compound  space group  method  net magnetization [μB/atom]
BaReO4  I41/a  r2SCAN meta-GGA  0.00
Cs2PaSnTe4  #10  r²SCAN+rVV10  0.12
ZrV3O9  #9  r²SCAN+U  0.08
Sc2PuCl6  C2/m  r²SCAN+rVV10  0.00